Computed values

formula & space group & system & method & remark & result \\
\hline
zinc-blende SiGe & #216 & S replacing Si, an ordered alloy, charge 0, atom: Si with 4 Ge at 2.39 to 2.41 Å, 3.9 Å from the defect & HSE06 ΔSCF on r²SCAN geometries & such values missed their lab check; one k-point can split like atoms by about 0.3 eV; the frozen core may make Si's shifts 10 to 20% too large & ΔE$_{B}$(Si 2p) relative to the perfect crystal 0.09 eV \\
wurtzite Al$_{0.67}$Sc$_{0.33}$N with Be on 4.17% of the cation sites and O on 4.17% of the anion sites & - & fully relaxed, single Al$_{30}$Sc$_{16}$Be$_{2}$N$_{46}$O$_{2}$ SQS & r²SCAN+rVV10 & - & √(C$_{33}$^D/ρ) 8.82 km/s \\
bond scission in MoOBr$_{2}$* yielding MoBr$_{2}$* + O* on hexagonal MoSi$_{2}$(10$\bar{1}$1) terminated by Si atoms & - & - & RPBE//rev-vdW-DF2 & - & energy barrier for the surface reaction from the adsorbed initial state 0.93 eV \\
the gas-phase dissociative electron attachment e⁻ + ZrBr2 → ZrBr⁻ + Br & - & - & B2GP-PLYP-D3(BJ)//ωB97X-D3(BJ) & not checked against measurements; spin-contaminated & E$_{th}$ (thermochemical, 0 K) 3.68 eV \\
2H-MoS2 & P63/mmc & Nb on Mo's site, with the pure elements as reservoirs & rev-vdW-DF2 with HSE06 band edges & not checked against measurements & ΔH$_{f}$ (E$_{F}$ = E$_{VBM}$ + E$_{g}$/2) -1.11 eV; defect charge state q (E$_{F}$ at midgap) -1 e \\
pristine W(110) & - & (cyclopentadienyl)trimethoxohafnium adsorbed on a full inhibitor layer of aniline (bound by aniline → C6H6N* + ½ H2; 2.0 per nm²), less one molecule per cell,, 1.48 nm² supercell & transition-state theory on rev-vdW-DF2//r²SCAN+rVV10 & not checked against measurements; with estimated vibrations & molecular desorption activation energy from the local Arrhenius slope at 250 °C 2.68 eV; common logarithm of k$_{des}$ in s⁻¹ for the molecularly adsorbed species leaving intact at 150 °C -7.5; common logarithm of k$_{des}$ in s⁻¹ for the molecularly adsorbed species leaving intact at 250 °C -1.4; common logarithm of k$_{des}$ in s⁻¹ for the molecularly adsorbed species leaving intact at 350 °C 2.7 \\
first intermediate in the aqueous cleavage of the Hf-O bond of HfF3-OSi(OH)3 (a cluster model of a silicate of Hf) by H2O2 (keeping its O-O bond) & - & 3 further explicit waters, etchant at 1 mol/L, a path on which the metal first binds the new group; at this point: with the bond whole and a new group other than water on the metal & ωB97M-V/SMD//B3LYP-D4 & - & bond order (Wiberg) of the Hf–O linkage to the departing fragment 0.74; charge of the central Hf in Knizia's intrinsic atomic orbital scheme 1.86 e; IAO charge on the leaving O -0.96 e \\
otherwise adsorbate-free Si(001)-(2×1) & - & reaction BCl* → B* + Cl* (decomposition of an adsorbed fragment; the group's Cl moves to a surface Si atom that is two bonds from its site) bridging the two atoms of one dimer (Si and Si), 2.36 nm² surface cell & RPBE//r²SCAN+rVV10 & not checked against measurements & reaction energy, E(products) − E(reactants) 0.61 eV \\
the gas-phase protolysis BCl3 + HI → BCl2I + HCl & - & - & transition-state theory with Eckart tunneling on ωB97M-V//ωB97X-D3(BJ) & this method missed its lab check on rates & base-10 logarithm of the limiting high-pressure rate constant k$_{∞}$ in cm³ molecule⁻¹ s⁻¹ at 100 °C -28.3; base-10 logarithm of the limiting high-pressure rate constant k$_{∞}$ in cm³ molecule⁻¹ s⁻¹ at 200 °C -25.0; base-10 logarithm of the limiting high-pressure rate constant k$_{∞}$ in cm³ molecule⁻¹ s⁻¹ at 300 °C -22.8; base-10 logarithm of the limiting high-pressure rate constant k$_{∞}$ in cm³ molecule⁻¹ s⁻¹ at 400 °C -21.2 \\
gaseous TaCl & - & name: tantalum monochloride & r²SCAN-D4//ωB97X-D3(BJ) & not checked against measurements; includes a large, rough spin-orbit shift; a ground state's spin is unsure & vertical IE 7.24 eV; IE_ad 7.16 eV \\
reaction Ti(CH3CH(CH3)O)2N* + H* → Ti(CH3CH(CH3)O)N* + CH3CH(CH3)OH* on N/Ti-terminated TiN(100) & - & - & RPBE//rev-vdW-DF2 & the saddle is only one stage's, and another may be higher; DFT didn't follow the whole path & activation barrier with respect to the separately adsorbed reactants 1.73 eV \\
InGaZnO$_{4}$ with an amorphous structure & - & O atom (neighbours Ga at 1.85 Å (which has 3 O), Zn at 1.93 Å (4 O), In at 2.09 Å (6 O); 3.51 Å from the defect) at an O vacancy (charge +1; the missing O was bonded to 1 In, 1 Ga and 1 Zn; nearest metals Zn at 1.9 Å, Ga at 2.0 Å, In at 2.6 Å, Ga at 2.6 Å and In at 2.9 Å) & HSE06 on r²SCAN geometries & a learned potential made the glass; it may ionize in a larger cell; this form is never the stable one in HSE06 & s-orbital spin population in the atom's PAW sphere 0.003 electrons; n$_{p}$↑ − n$_{p}$↓ within the atomic PAW sphere 0.055 electrons \\
bare Ir(111) & - & O atom (bonded to Mo, and to Ir of the surface) of intact adsorbed MoO2Cl2, coverage 0.98 per nm² & r²SCAN ΔSCF on r²SCAN+rVV10 geometries & its lab check passed, but had no case like this; partly dissociated, with a bond stretched by over 18%; at best metastable, as a reacted form is lower & E$_{B}$(O 1s) (E$_{F}$ = 0, calibrated to one experimental line) 529.64 eV \\
nickel silicide (NiSi$_{2}$) & #225 & Al replacing Ni & r2SCAN meta-GGA & not checked against measurements; the real crystal may never be dilute in its defects & defect formation energy relative to the lowest-energy Al site at the Ni-rich limit where a native defect becomes spontaneous 3.04 eV; defect formation energy relative to the lowest-energy Al site at the Si-rich limit where a native defect becomes spontaneous 0.79 eV; E$_{f}$ − E$_{f}$,min for Al sites at mid-range chemical potentials 1.92 eV \\
reaction IrO$_{2}$(OH)$_{2}$(g) + e⁻ → IrO(OH)$_{2}$⁺(g) + O⁻(g) + e⁻ & - & - & B2GP-PLYP-D3(BJ)//ωB97X-D3(BJ) & not checked against measurements & E$_{th}$ (thermochemical, 0 K) 10.94 eV \\
gas-phase dissociative ionization e⁻ + CF3CH=CHCF3 → CF3CHCH⁺ + CF3 + 2 e⁻ & - & parent molecule: (E)-1,1,1,4,4,4-hexafluoro-2-butene & ωB97M-V//ωB97X-D3(BJ) & - & E$_{th}$ (thermochemical, 0 K) 13.85 eV \\
hafnium zirconium oxide (HfZrO$_{4}$) & #7 & Al replacing Zr, polar orthorhombic phase, Hf and Zr in alternate (001) planes, charge +1, spin 1, about C1 symmetry, nucleus: O with 1 Al at 1.95 Å, 1 Zr at 2.05 Å and 1 Hf at 2.19 Å, 2.4 Å from the atom with the most spin & r²SCAN on HSE06 geometries & a lower, rearranged state exists & ¹⁷O quadrupole coupling constant -1.84 MHz; site spin magnetisation (Voronoi-cell integration) 0.191 electrons \\
gas-phase reaction TiCp2Me2 + H2 → TiCpHMe2 + CpH & - & - & r²SCAN-D4//PBE0-D3(BJ) & not checked against measurements & ΔH‡ (298 K), one step, relative to separated reactants 199.3 kJ/mol \\
reaction BI(g) → B(g) + I(g) & - & - & r²SCAN-D4//ωB97X-D3(BJ) & not checked against measurements & ΔE$_{diss}$(0 K) 3.48 eV \\
wurtzite AlN with Mg on 16.7% of the cation sites and Si on 16.7% of the cation sites & - & (0001) film at +1% biaxial strain, one quasi-random Al32Mg8Si8N48 cell & r²SCAN+rVV10 & not checked against measurements & ε$_{11}$^S (static, ⊥ c) 8.29; static relative permittivity ε$_{r}$ along c at constant strain 9.55 \\
zinc-blende GaAs & #216 & O replacing As adjacent to B replacing Ga, charge +1, atom: O with 1 B at 1.32 Å and 1 Ga at 1.99 Å, part of the defect & r²SCAN ΔSCF & such values missed their lab check; one k-point can split like atoms by about 0.3 eV & O 1s core-level shift with respect to O_As in the +1 charge state 0.33 eV; O 1s BE shift due to initial-state effects, relative to the O-on-As defect at q = +1 -0.47 eV; O 1s XPS shift due to final-state effects (referenced to oxygen substituting for arsenic in the +1 charge state) 0.80 eV \\
gas-phase ligand exchange Cu(iPr-amd) + AlH(CH3)2 → CuH + Al(iPr-amd)(CH3)2 & - & iPr-amd: N,N'-diisopropylacetamidinate & PW6B95-D3(BJ)//ωB97X-D3(BJ) & not checked against measurements & H(TS) − ΣH(isolated starting reactants) at 298 K for step 2 of 2 on the singlet path -228.4 kJ/mol \\
initially bare monoclinic ZrO2(-111), after replacing 3.0 O per nm² by 2 Cl each & - & removal of one surface atom as ZrCl4(g), 1.33 nm² cell & HSE06//r²SCAN+rVV10 & not checked against measurements; an upper bound & energy required for removal at the least strongly held site found, any ligands being taken from the surface 4.38 eV \\
H-covered 4H-SiC(0001) with bilayer steps, apart from the reacting sites & - & reaction Si2H6(g) → SiH3* + SiH3* (dissociative adsorption) at two neighbouring atoms of a step's edge (bare C and bare C), 2.62 nm² surface cell & HSE06-D3(BJ)//r²SCAN+rVV10 & not checked against measurements & reaction energy ΔE, separated reactants → product -4.02 eV \\